Computed values

NiPt₂ in Pnma, no. 62 by DFT (r2SCAN) → maximum magnetic moment on an individual atom 1.10 μ_B, Js 0.45 T, absolute DOS spin polarization at EF 37 %, min(E_non-FM) − EFM 31 meV per magnetic atom
C₂SnTi₃ MAX phase by DFT (r2SCAN) → shear elastic modulus 123 GPa, E 297 GPa [lab value: Young's modulus = 245 GPa (312 MAX phase, 298 K, mean over grain orientations, nanoindentation)]
Mg2BiN in Imma by HSE06 with spin-orbit coupling → spin–orbit lowering of the HSE06 gap Eg 0.00 eV
ordered Sr₀.₂Ca₀.₈O in C2/m, no. 12 by r²SCANh → calculated energy gap 4.95 eV